With DFT (r2SCAN), we obtain for a dilute Sb impurity in palladosilicide (palladium silicide) (remark: it replaces Si) a volume change ΔV of 10.5 Å³ per solute atom.